Ti(CH3C(CH2)CH3)CpCl2 adsorbed on Al-terminated Al3Ti(110) by rev-vdW-DF2 (remark: some starts fell apart, so it may be short-lived) → shortest bond from adsorbate Ti to surface Ti 2.67 Å, shortest Ti-Al distance (adsorbate Ti, surface Al) 2.72 Å, shortest C-Al distance (adsorbate C, surface Al) 2.11 Å, shortest Cl-Al distance (adsorbate Cl, surface Al) 2.35 Å, maximum Ti–C bond distance in the adsorbate 2.65 Å, length of the longest C-C bond within the adsorbed species 1.56 Å
TiF3 adsorbed on Si-terminated C54-TiSi2(111) by rev-vdW-DF2 → shortest bond from adsorbate Ti to surface Ti 2.88 Å, shortest Ti-Si distance (adsorbate Ti, surface Si) 3.00 Å, internal Ti-F bond length of the adsorbate 1.78 Å
TiHF3 adsorbed on Al-terminated γ-TiAl(110) by rev-vdW-DF2 → shortest bond from adsorbate Ti to surface Ti 2.65 Å, shortest Ti-Al distance (adsorbate Ti, surface Al) 2.78 Å, shortest F-Al distance (adsorbate F, surface Al) 1.85 Å, shortest H-Al distance (adsorbate H, surface Al) 1.75 Å, maximum Ti–F bond distance in the adsorbate 2.03 Å, internal Ti-H bond length of the adsorbate 1.86 Å